First-principles data

With r2SCAN meta-GGA, we obtain for ZnSe in F-43m (in shear on (111) along [11-2], other stresses relaxed) a Zn-Se bond length (most elongated bond of this type) under a shear strain of 59.5% of 2.649 Å.